First-principles data

According to r2SCAN meta-GGA, Ru substituting for Al at the Σ5 (210)[001] symmetric tilt grain boundary in NiAl with the CsCl structure (substituting for Al 2.1 Å from the boundary plane, one solute atom per 0.73 nm²) (remark: not checked against measurements) has an E_seg vs. substitutional solute in bulk NiAl (E_seg < 0: segregation favored) of 0.07 eV.